DFT results

r2SCAN+rVV10 predicts that As2Te2S [R-3m] has an exfoliation energy of 20.4 meV/Å², a depth of a free layer's highest filled level below the vacuum's of 5.06 eV, a net moment of a free layer of 0 μB per nm², a calculated excess of a free layer's least direct gap over its band gap of 0.07 eV and a calculated excess of a free layer's band gap over the crystal's of 0.35 eV. r2SCAN+D4 gives MoTa2Te6 [#12] an exfoliation energy of 19.03 meV/Å². r2SCAN+rVV10 predicts that TaCo2Se2 [#62] has an exfoliation energy of 25.11 meV/Å². r2SCAN+rVV10 gives Ge3Te4 [#166] an exfoliation energy of 23.4 meV/Å² and an exfoliation energy without the dispersion term of 7.21 meV/Å².